Computed values

Formula, Symmetry, Case, Functional, Remark, Result
alpha-V2O5, #59, "H substitutional on O (H(O)) (1-fold site), 10% H", r²SCAN+D3(BJ)-ATM, -, net spin magnetic moment per cell 1 μB; maximum site-projected spin moment 0.450 μB
monoclinic Ca5MnSe6, #12, "neutral Mn interstitial (Mn(i)), 36-atom cell", GGA-PBEsol, -, net spin magnetic moment per cell 18 μB; maximum site-projected spin moment 4.405 μB
In7GaP4As4, R3m, "neutral P vacancy (site 1 of 4), 48-atom cell", GGA-PBEsol, "doubtful: the moment doesn't fit the electron count, so bands are partly filled on this k-mesh", net spin magnetic moment per cell 0.631 μB; maximum site-projected spin moment 0.053 μB
monoclinic NaTlS3, #8, "P substitutional on S (PS) (next to 2 S), 1 in 18", r²SCAN, -, net spin magnetic moment per cell 1 μB; maximum site-projected spin moment 0.248 μB
monoclinic Al2Si2O7, #14, "neutral Si on the Al site (SiAl), 44-atom cell", mTASK, -, net spin magnetic moment per cell 0.998 μB; maximum site-projected spin moment 0.431 μB
monoclinic SbFeO2F2, #15, "As substitutional on O (AsO), 1 in 12", r²SCAN, "doubtful: the moment doesn't fit the electron count, so bands are partly filled on this k-mesh", net spin magnetic moment per cell 0.818 μB; maximum site-projected spin moment 3.961 μB
Cd4Zn4Se7Te, Pm, "Au substituting for Zn (site 4 of 4), 1 in 8", r²SCAN+D4, "doubtful: the moment doesn't fit the electron count, so bands are partly filled on this k-mesh", net spin magnetic moment per cell 0.716 μB; maximum site-projected spin moment 0.156 μB
double perovskite MgLa2GeO6, -, "Fe substitutional on Mg (FeMg), 1 in 4", r²SCAN, -, net spin magnetic moment per cell 4 μB; maximum site-projected spin moment 3.514 μB
zinc-blende ZnSe, -, "Fe substitutional on Zn (FeZn), 1 in 27", LDA, -, net spin magnetic moment per cell 4 μB; maximum site-projected spin moment 3.450 μB
4H-ZnS, P63mc, "Bi substituting for S (site 2 of 2), 1 in 16", LDA, "doubtful: the moment doesn't fit the electron count, so bands are partly filled on this k-mesh", net spin magnetic moment per cell 0.523 μB; maximum site-projected spin moment 0.206 μB
triclinic Ac2MnO2Se2, #2, "neutral O interstitial (O(i)), 28-atom cell", GGA-PBEsol, -, net spin magnetic moment per cell 0.000 μB; maximum site-projected spin moment 3.865 μB
tetragonal scheelite BiVO4, -, "Re substitutional on vanadium (Re(V)), 1 in 4", vdW-DF, doubtful, net spin magnetic moment per cell 0.408 μB; maximum site-projected spin moment 0.184 μB
rhombohedral NiO, #166, "Rh substitutional on Ni (RhNi), 1 in 14", optB88-vdW+U, -, net spin magnetic moment per cell 1 μB; maximum site-projected spin moment 1.729 μB
orthorhombic V2WMoTe8, #25, "Se substitutional on Te (Se(Te)) (next to 2 Mo and 1 V), 1 in 16", HSE, "doubtful: the k-mesh, or the interpolation on it, may be too coarse", net spin magnetic moment per cell 3.744 μB; maximum site-projected spin moment 1.766 μB
trigonal BaPb2S3, #164, "neutral Pb on the S site (PbS) (next to 6 Pb), 24-atom cell", PBEsol+SOC, -, net spin magnetic moment per cell 0.039 μB; maximum site-projected spin moment 0.001 μB
rhombohedral CdZn6S7, #160, "neutral H in an interstitial position (H(i)), 42-atom cell", GGA-PBEsol, "doubtful: the moment doesn't fit the electron count, so bands are partly filled on this k-mesh", net spin magnetic moment per cell 0.875 μB; maximum site-projected spin moment 0.133 μB
Si8C7Ge, F-43m, "B substituting for C (site 2 of 2), 1 in 28", HSE, doubtful, net spin magnetic moment per cell 0.250 μB; maximum site-projected spin moment 0.033 μB
ScAl4N5, I-4m2, "neutral Al interstitial, 50-atom cell", r²SCAN+D3(BJ)-ATM, -, net spin magnetic moment per cell 1 μB; maximum site-projected spin moment 0.221 μB
tetragonal Ca4Sb2S, #122, "neutral Ca vacancy (VCa), 28-atom cell", GGA-PBEsol, doubtful, net spin magnetic moment per cell 0.355 μB; maximum site-projected spin moment 0.084 μB
LiSc2RuO6, P21/c, "neutral Ru vacancy, 40-atom cell", GGA-PBEsol, not the ground state, net spin magnetic moment per cell 4 μB; maximum site-projected spin moment 0.973 μB
monoclinic Ge2OF4, #9, "neutral H in an interstitial position (H(i)), 28-atom cell", r²SCAN+rVV10, -, net spin magnetic moment per cell 1 μB
monoclinic Cs3RbCd2Pb2, #6, "neutral Cs vacancy (VCs) (site 3 of 3), 32-atom cell", r²SCAN+rVV10, -, net spin magnetic moment per cell 1 μB; maximum site-projected spin moment 0.096 μB
BaNiO3, P63mc, "Cr substituting for Ni, 1 in 6", MVS, -, net spin magnetic moment per cell 1.987 μB; maximum site-projected spin moment 1.696 μB
TiMnAl2, P4/mmm, "neutral Ti vacancy, 32-atom cell", GGA-PBEsol, doubtful, net spin magnetic moment per cell 19.05 μB